Computed values

the reaction Ru(tmm)(CO)3* → Ru(tmm)(CO)2* + CO* on Ru(10-11) (tmm: trimethylenemethane) was studied in RPBE//rev-vdW-DF2 (remark: the saddle is mainly another motion than the bond's breaking), where its activation barrier from the adsorbed reactant equals 0.08 eV and its energy of the transition state relative to the gas-phase reactant equals -1.62 eV.
the reaction CH3CHC* → CH2CHC* + H* on Mo(110) was studied in rev-vdW-DF2 (remark: this method missed its lab check), where its activation barrier from the adsorbed reactant equals 0.34 eV.
Within rev-vdW-DF2, the reaction SiF2* → SiF* + F* on Si-terminated NbSi2(10-12) (remark: this method missed its lab check) is found to have an activation barrier from the adsorbed reactant of 0.44 eV and an energy of the transition state relative to the gas-phase reactant of -1.36 eV.
Within RPBE//rev-vdW-DF2, the reaction CHNH2* → CNH2* + H* on Si-terminated TaSi2(10-12) (remark: the surface itself rearranges) is found to have an activation barrier from the adsorbed reactant of 0.95 eV.
the reaction Ir(EtCp)(cod)* → Ir(cyclo[CCH2CH2CHCHCH2CH2CH])(EtCp)* + H* on Ir(111) precovered with 0.6 (EtCp) per nm² (1.61 nm² cell, cod: 1,5-cyclooctadiene) was studied in r2SCAN+rVV10//rev-vdW-DF2 (remark: the same calculation in rev-vdW-DF2 missed its lab check on clean surfaces' barriers), where its activation barrier from the adsorbed reactant equals 0.49 eV.
the reaction RhO(hfac)* → RhO* + hfac* on Rh(211) (hfac: hexafluoroacetylacetonate) was studied in RPBE//rev-vdW-DF2 (remark: the barrier may be too low, as DFT didn't follow the whole path; the saddle is mainly another motion than the bond's breaking), where its activation barrier from the adsorbed reactant equals 0.20 eV.
the reaction Ni(iPr-amd)2* → Ni(CH3CH(CH3)NC(CH2)NCH(CH3)CH3)(iPr-amd)* + H* on Ni/Si-terminated NiSi(111) precovered with 2.6 Si per nm² (1.54 nm² cell, iPr-amd: N,N'-diisopropylacetamidinate) was studied in RPBE//rev-vdW-DF2 (remark: the surface itself rearranges; the layer rearranges into a higher form than its reference, and a lower one may exist), where its activation barrier from the adsorbed reactant equals 2.47 eV.
cyclo[CH(SiH)CHCHCHCH]* → cyclo[CH(Si)CHCHCHCH]* + H* on the Sc/Si-terminated ScSi(010) surface (axes c < a < b) was studied in r2SCAN+rVV10//rev-vdW-DF2 (remark: the same calculation in rev-vdW-DF2 missed its lab check; the program warned about an electronic state), where its activation barrier from the adsorbed reactant equals 0.50 eV.